When the (110) face of Bi1 Na1 [No. 123] (14.4 Å film) is calculated with r2SCAN meta-GGA (remark: doubtful: it includes the strain energy of another functional's geometry), the surface energy per unit area is 0.3 J/m². When the (0001) face of rhombohedral indium oxide (9.7 Å film) is calculated with MS2 (remark: doubtful: it includes the strain energy of another functional's geometry), the surface energy per unit area is 1.3 J/m². We ran GGA-PBE on the (010) face of ordered Ge<sub>0.5</sub>Si<sub>0.5</sub>O<sub>2</sub> [No. 65] (15.3 Å film) (remark: doubtful: it includes the strain energy of another functional's geometry) and found that its surface energy per unit area is 0.9 J/m². When the (10-10) surface of wurtzite CdS [P63mc] (18.2 Å film) is calculated with PBE+D3 (remark: doubtful: it includes the strain energy of another functional's geometry), the surface energy per unit area is 0.5 J/m². We ran PET-OMAD-S (machine-learned potential) on the (110) surface of chalcopyrite CuGaSe2 [I-42d] (8.0 Å film) and found that its surface energy per unit area is 0.4 J/m². When the (010) surface of AuCuSn8 [C222] (5.9 Å film) is calculated with GGA-PBE, the surface energy per unit area is 0.3 J/m². We ran GGA-PBEsol on the (100) face of C1 N1 Ti4 [No. 119] (8.3 Å film) and found that its surface energy per unit area is 2.0 J/m². When the (10-10) face of La1 Y1 [No. 166] (7.4 Å film) is calculated with GGA-PBE, the surface energy per unit area is 0.9 J/m². When the (100) face of beta-Sn-type indium antimonide (8.7 Å film) is calculated with PBEsol+D3(BJ) (remark: doubtful: it includes the strain energy of another functional's geometry), the surface energy per unit area is 0.8 J/m². When the (110) face of ThSi2-type barium digermanide [No. 141] (8.3 Å film) is calculated with GGA-PBEsol, the surface energy per unit area is 0.6 J/m². When the (001) face of Au3 Cd2 [No. 12] (14.2 Å film) is calculated with PBE+D3 (remark: doubtful: it includes the strain energy of another functional's geometry), the surface energy per unit area is 1.3 J/m². We ran GGA-PBE on the (001) surface of IrCo2 [C2/c] (10.4 Å film) and found that its surface energy per unit area is 2.2 J/m².